compound; symmetry; case; experiment; method; remark; result
Mg₂ZnN₂; I4/mmm; Mg on the Zn site (MgZn), Δμ from equilibrium with the host's decomposition products; -; r²SCAN with HSE06 band edges; further charges may be stable; E_form (EF at midgap) 1.39 eV
Hf2NiRuSb2; I-42d; (110) surface, ending in Hf2NiRuSb2 over Hf2NiRuSb2; -; r2SCAN; -; "lowest empty surface level below the bottom of the conduction band 0.30 eV; direction-averaged surface stress (tensile positive) 1.6 N/m"
Bi₃In₅S₁₂; C2/m; interstitial S (Sᵢ), at the allowed chemical potentials that minimize its formation energy; -; r²SCAN with HSE06 band edges; further charges may be stable; "formation energy in the +5 charge state with the Fermi level at the valence band maximum -3.26 eV; formation energy in the +4 charge state with the Fermi level at the valence band maximum -2.88 eV; formation energy in the +3 charge state with the Fermi level at the valence band maximum -2.00 eV; formation energy in the +2 charge state with the Fermi level at the valence band maximum -1.39 eV; formation energy in the 0 charge state with the Fermi level at the valence band maximum 1.39 eV; formation energy in the -2 charge state with the Fermi level at the valence band maximum 5.55 eV"
β-CaB₄O₇; -; interstitial O (Oᵢ), at the allowed chemical potentials that minimize its formation energy; -; r²SCAN with HSE06 band edges; further charges may be stable; "formation energy in the +1 charge state with the Fermi level at the valence band maximum 2.76 eV; formation energy in the 0 charge state with the Fermi level at the valence band maximum 4.37 eV; formation energy in the -1 charge state with the Fermi level at the valence band maximum 8.53 eV; formation energy in the -2 charge state with the Fermi level at the valence band maximum 13.00 eV"
ordered AgGaTe₀.₅S₁.₅; C2; vacant Ag site (VAg); -; r²SCAN with HSE06 band edges; further charges may be stable; "acceptor ionization energy (0/-1) 0.23 eV; trap depth Ec − Et (0/-1) 1.68 eV"
Sc3ZnN; Pm-3m; neutral Zn vacancy, Zn-rich; -; r2SCAN; -; formation energy without structural relaxation 3.47 eV
zinc-blende InAs; F-43m; Cd on In's site; InAs (F-43m): defect level above the valence band = 20 meV (for Cd, acceptor), defect level above the valence band = 11 meV, or 0.011 eV (for Cd, acceptor); DD-RSH-CAM; -; "acceptor ionization energy (0/-1) 0.02 eV; trap depth Ec − Et (0/-1) 0.45 eV"
TiCuSi(001) surface; Pnma; Cu-terminated, with Si beneath; -; r2SCAN; -; direction-averaged surface stress (tensile positive) 2.0 N/m
AlN; P63mc; In migration by the interstitial mechanism, wurtzite, charge +1; -; HSE06; r2SCAN's barrier changed by +0.47 eV from the smaller supercell to the larger, so it may not be converged in the cell's size; energy barrier for migration within the (0 0 1) plane 0.57 eV
La₄Pd₃Ga(001) surface; Pmm2; La-terminated, with Ga beneath and, on the other side, La-terminated, with Pd, Pd, La and La beneath; -; r2SCAN; -; "mean specific surface energy 0.68 J/m2; average tensile surface stress (τ11 + τ22)/2 1.0 N/m"
Sr₂PtIrO₆(100) surface; C2/m; Sr-terminated, with O beneath, from the bulk band edges; -; HSE06; -; ionization potential (IP) 2.47 eV
Sc₅Te₄(110) surface; I4/m; Te-terminated, with Sc beneath; -; r²SCAN+rVV10; -; E_vac − EF 3.33 eV
Cs₃LiTi₇O₁₆; P1; vacant O site (VO), 1a (0.15, 0.44, 0.23); -; r²SCAN with HSE06 band edges; further charges may be stable; "number of unpaired spins in charge state +2 0.00; number of unpaired spins in charge state +1 1"
La4Ti3O12; R-3; -; -; r2SCAN; -; "energy above the convex hull 9 meV per atom; atomisation energy per atom 7.01 eV/atom; density 6.32 g/cm3"
LaRh₅Si₂(103) surface; Immm; Si-terminated, with 2 Rh beneath; -; r2SCAN; -; outward relaxation of surface Si atoms relative to the slab center -0.17 Å
Ca₅ZnO₆; C2/m; interstitial O (Oᵢ); -; r²SCAN with HSE06 band edges; -; "trap level Et − Ev (+1/0) 1.02 eV; donor ionization energy (+1/0) 4.12 eV; acceptor ionization energy (0/-1) 3.05 eV; trap depth Ec − Et (0/-1) 2.10 eV; trap level Et − Ev (-1/-2) 3.21 eV; trap depth Ec − Et (-1/-2) 1.94 eV"
Cu10Te4S13; Cm; self-trapped electron; -; r2SCAN; no self-trapped carrier was found; stabilisation energy of the self-trapped state 0.00 eV
C; -; W migration by the interstitial mechanism, diamond-cubic, charge 0; -; RPA+ on HSE06's orbitals; -; migration energy Em for 3D transport 4.31 eV
CaF₂; Pnma; interstitial F (Fᵢ), at the allowed chemical potentials that minimize its formation energy; -; r²SCAN with HSE06 band edges; -; "formation energy in the +1 charge state with the Fermi level at the valence band maximum 1.03 eV; formation energy in the 0 charge state with the Fermi level at the valence band maximum 2.45 eV; formation energy in the -1 charge state with the Fermi level at the valence band maximum 5.09 eV"
Heusler MgNi₂Sn(100) surface; -; terminated by half a plane of Ni, with MgSn beneath; -; r2SCAN; -; surface energy 1.68 J/m2
full-Heusler Co₂MnGa; -; isolated Sr solute atom; -; r2SCAN; it replaces Mn; "solution energy at the solubility limit 5.71 eV; solute relaxation volume 15.9 Å³ per solute atom; magnetic moment of the solute atom -0.1 Bohr magnetons"
PbAs₂O₆; P3̄1m; interstitial Pb (Pbᵢ), at the allowed chemical potentials that minimize its formation energy; -; r²SCAN with HSE06 band edges; further charges may be stable; E_form (EF at midgap) 3.98 eV
MgGeP2; I-42d; -; -; r2SCAN; -; "dNN(Ge–P) 2.33 Å; dNN(Mg–P) 2.54 Å"
NiF3; C2/m; -; -; HSE06; -; calculated monolayer bandgap Eg 3.21 eV